We ran r2SCAN+rVV10//rev-vdW-DF2 on CpH adsorbed on Si-terminated NbSi2(10-12) (remark: the same calculation in rev-vdW-DF2 missed its lab check on binding energies) and found that its Gibbs free energy change on adsorption (harmonic) at 200 °C and 10 Pa is -0.20 eV, its Gibbs free energy change on adsorption (harmonic) at 300 °C and 10 Pa is 0.09 eV and its Gibbs free energy change on adsorption (harmonic) at 400 °C and 10 Pa is 0.37 eV. When the gas-phase reaction NbCl4(SH) → NbCl4 + SH is calculated with a collision-limit estimate on ωB97M(2)//PBE0-D3(BJ) (remark: not checked against measurements), the log10 of the upper limit to the high-pressure-limit rate constant (s⁻¹) at 200 °C is -6.0, the log10 of the upper limit to the high-pressure-limit rate constant (s⁻¹) at 300 °C is -1.8 and the log10 of the upper limit to the high-pressure-limit rate constant (s⁻¹) at 400 °C is 1.1. When the reaction O-H* + Ru(tmm)(CO)3 → O-Ru(CO)3(tmm·H)* (Ru(tmm)(CO)3 = tricarbonyl(trimethylenemethane)ruthenium) at a full inhibitor layer of HCOOH (bound by HCOOH + OH* → CHO2* + H2O; 4.1 per nm²), less one molecule per cell, on amorphous SiO2 with 4.1 OH per nm² (1.45 nm² cell, gas at 10 Pa) is calculated with transition-state theory on optB88-vdW//r2SCAN+rVV10 (remark: not checked against measurements; one patch of a glass that a learned potential made; the product can fall back, so it assumes a further step that takes 1 s; the slab has a lower form; with estimated vibrations), the log10 of net reaction events per site per second at 150 °C, disregarding competing reactions is -11.9, the log10 of net reaction events per site per second at 250 °C, disregarding competing reactions is -12.4 and the log10 of net reaction events per site per second at 350 °C, disregarding competing reactions is -12.7. When SiBr3CH3 adsorbate on the silicon-terminated (111) face of TiSi2 in the C54 structure is calculated with detailed balance with unit sticking on rev-vdW-DF2 (remark: this method missed its lab check on binding energies), the log₁₀ of the desorption rate coefficient in s⁻¹ at 200 °C is 12.5, the log₁₀ of the desorption rate coefficient in s⁻¹ at 300 °C is 13.2 and the log₁₀ of the desorption rate coefficient in s⁻¹ at 400 °C is 13.6. When an I atom (in H7HfIN3Si; bonded to Si) of the adsorbed product of the step Hf-N-H* + SiH2I2 → Hf-N-SiH2I* + HI (earlier: HfCl4 binds at N-H and loses Cl as HCl, then NH3 replaces the grafted group's Cl with NH2, releasing HCl (three times)) on β-Si3N4(0001) termination carrying 6.0 NH2 + 6.0 NH per nm² (coverage 0.67 per nm²) is calculated with PBEsol ΔSCF on r2SCAN+rVV10 geometries (remark: not checked against measurements; the product may have lower forms), the chemical shift ΔE_b of the iodine 3d5/2 binding energy relative to iodine bonded to silicon in SiH2I2 vapour is -2.70 eV. When the reaction SiF3CH3* → SiF2CH3* + F* on Ir(111) is calculated with RPBE//rev-vdW-DF2, the transition-state energy referenced to the vapour-phase reactant is 1.69 eV. When an O atom (neighbours In at 2.10 Å (which has 4 O), In at 2.10 Å (5 O), Zn at 2.12 Å (4 O), In at 2.18 Å (5 O); 2.77 Å from the defect) at an O vacancy (charge +1; the missing O was bonded to 4 In; nearest metals In at 1.9 Å, In at 2.1 Å, In at 2.1 Å, In at 2.5 Å and Zn at 3.2 Å) in a-In–Ga–Zn–O with cation ratio In:Ga:Zn = 5:1:3 is calculated with LAK on r2SCAN geometries (remark: a learned potential made the glass; the structure isn't a minimum in HSE06; it may ionize in a larger cell; this form is never the stable one in HSE06), the site-projected s spin magnetisation (PAW sphere) is 0.007 electrons and the atomic p spin population (PAW sphere) is 0.051 electrons. When the aqueous reaction H11N7Si4 (SMILES N[Si]12N[SiH]3N[SiH](N[SiH](N3)N1)N2) + H3PO4 → H14N7O4PSi4 (SMILES N[SiH]1N[SiH]2N[SiH](N1)N[Si](N)(OP(=O)(O)O)N2) (undissociated molecules at 1 mol/L in pure water, no explicit solvent) is calculated with r2SCAN-D4/SMD//B3LYP-D4 (remark: checked against only a few measurements), the free-energy change ΔG from reactants to products at 25 °C is -142.7 kJ/mol.